DFT results

compound; system; method; remark; 2D elastic constant C11 of one layer [N/m]; 2D elastic constant C12 of one layer [N/m]
bilayer of H-MoSeTe (Se-Mo-Te from the bottom) on H-MoSeTe (Te-Mo-Se from the bottom) sliding from AbA BcB to AbA CaC stacking; sites labeled bottom to top, uppercase for anions and lowercase for cations; DFT (LDA); not checked against measurements; 110.0; 22.2